First-principles data

1. TiFe4Al8 (I4/mmm), at 5 GPa: MVS (remark: doubtful) electronic DOS in a window of about ±0.4 eV centered on the Fermi energy 0.487 states/eV per atom, spin polarisation in the vicinity of the Fermi level -30.61 %, maximum local spin moment 2.131 μ_B
2. orthorhombic HfSn3O8 (C222): WC (remark: doubtful) hole conductivity effective mass (directional harmonic mean) 3.470 m0